Calculated properties

* Sc<sub>2</sub>CoAl<sub>4</sub>Ge<sub>2</sub> in I4/mmm, No. 139, Si<sub>Ge</sub>, 1 in 8: PET-OMat-S (machine-learned potential) substitutional energy 0.12 eV